Calculated properties

[r²SCAN] Ag2ZnI4 (I-4): lowest zone-center optical phonon frequency (negative if imaginary) = 27.99 cm^-1, direction-averaged optical dielectric constant = 4.422, static refractive index n(0) averaged over directions = 2.103, signed birefringence (n_ε − n_ω) = -0.024
[PET-MAD-S 1.6 (machine-learned potential)] YWN3 (Pm): lowest zone-center optical phonon frequency (negative if imaginary) = 170.3 cm^-1